Computed values

PBE+D3(BJ) predicts that Ga₂GeSiO₇ (Cm) has a computed direct band gap of 2.326 eV.
HSE06@PBE gives AlGaPAs (Pmc2₁) (+3.6% [001]/[010] shear strain) a computed direct band gap of 1.983 eV.